DFT results

- adsorbate-free Ru(0001), C atom (bonded to 2 H, C and Al, and to Ru of the surface; one of 2 alike) of intact adsorbed AlEt3, 0.99 nm⁻² coverage: r2SCAN+rVV10 (remark: partly dissociated, with a bond stretched by over 18%) minimum C–H bond length 1.10 Å, distance from C to its farthest bonded H neighbor 1.11 Å, bond length d(C-C) 1.52 Å, carbon–aluminum bond length 2.34 Å, distance from adsorbate C to the bonded surface Ru atom 2.24 Å, vertical distance above the highest heavy atom of the adsorbate-free surface 2.3 Å
- hydroxylated α-Al2O3(0001), with 15.3 bridging OH per nm², C atom (bonded to 3 H and C; one of 2 alike) of intact adsorbed ZnEt2, coverage 0.73 per nm²: r2SCAN+rVV10 minimum C–H bond length 1.09 Å, distance from C to its farthest bonded H neighbor 1.10 Å, bond length d(C-C) 1.54 Å, vertical distance above the highest heavy atom of the adsorbate-free surface 3.2 Å
- Mo(110)-(2×1) with 0.5 ML of O in threefold hollow sites, C atom (bonded to 2 H, C and Ru) of intact adsorbed RuCpEt(CO)2, 0.89 nm⁻² coverage: r2SCAN+rVV10 minimum C–H bond length 1.08 Å, distance from C to its farthest bonded H neighbor 1.09 Å, bond length d(C-C) 1.51 Å, carbon–ruthenium bond length 2.18 Å, vertical distance above the highest heavy atom of the adsorbate-free surface 2.7 Å
- bare amorphous InGaZnO4, C atom (in C2H5; bonded to 3 H and C) of reacted ZnEt2 (split into C2H5Zn (on O) and C2H5 (on In)), coverage 0.86 per nm²: r2SCAN+rVV10 (remark: one small patch, and a learned potential made the glass; other products may be lower) minimum C–H bond length 1.09 Å, distance from C to its farthest bonded H neighbor 1.10 Å, bond length d(C-C) 1.53 Å, vertical distance above the highest heavy atom of the adsorbate-free surface 0.9 Å
- SiO2(101) (α-cristobalite, single SiOH: 4.9 nm⁻²), C atom (in C3H9O3Si; bonded to 2 H, O and Si) of the adsorbed product of the step O-SiMe3* + O3 → O-SiMe2(CH2-OOOH)* (earlier: SiMe3(NMe2) binds at O-H and loses NMe2 as HNMe2), 0.61 nm⁻² coverage: r2SCAN+rVV10 (remark: the product may have lower forms) minimum C–H bond length 1.09 Å, distance from C to its farthest bonded H neighbor 1.10 Å, carbon–oxygen bond length 1.42 Å, carbon–silicon bond length 1.89 Å, vertical distance above the highest heavy atom of the adsorbate-free surface 2.3 Å
- adsorbate-free Ir(111), C atom (bonded to 3 H and N; one of 8 alike) of intact adsorbed Hf(NMe2)4, 0.98 nm⁻² coverage: r2SCAN+rVV10 minimum C–H bond length 1.09 Å, distance from C to its farthest bonded H neighbor 1.10 Å, carbon–nitrogen bond length 1.47 Å, vertical distance above the highest heavy atom of the adsorbate-free surface 2.8 Å
- silicon (100) surface (2×1) whose dimers each carry one hydrogen atom and one OH group, with all the groups on the same side of the row, C atom (in C11H24N3Zr; bonded to 3 H and N; C-N 1.45 Å; one of 2 alike) of reacted ZrCp(NMe2)3 (turned into C11H24N3Zr (with H from the slab, on O)), 0.85 nm⁻² coverage: r2SCAN+rVV10 (remark: other products may be lower) minimum C–H bond length 1.09 Å, distance from C to its farthest bonded H neighbor 1.10 Å, vertical distance above the highest heavy atom of the adsorbate-free surface 0.3 Å
- pristine RuAl (110) facet, C atom (bonded to 3 H and N; one of 6 alike) of intact adsorbed Al(NMe2)3, 1.00 nm⁻² coverage: r2SCAN+rVV10 minimum C–H bond length 1.09 Å, distance from C to its farthest bonded H neighbor 1.10 Å, carbon–nitrogen bond length 1.47 Å, vertical distance above the highest heavy atom of the adsorbate-free surface 3.0 Å